Simulation summary

When Hf3MnSe6 (space group R-3, No. 148) is calculated with r2SCAN meta-GGA, the absolute local spin moment on Mn including SOC is 4.13 Bohr magnetons.
We ran r2SCAN+rVV10 on VHSe2 (space group R3m, No. 160) and found that its hole eff. mass (ab plane) is 1.8 m_0 and its hole effective mass along the c axis is 1.0 m_0.
We ran r2SCAN meta-GGA on spinel Cr2CuSe4 and found that its η of the EFG at Se is 0.00.
We ran r2SCAN meta-GGA on Cu3Rh4 (space group I4/mmm, No. 139) and found that its d_NN(Cu–Cu) is 2.48 Å, its nearest-neighbour Rh–Cu distance is 2.62 Å and its d_NN(Rh–Rh) is 2.63 Å.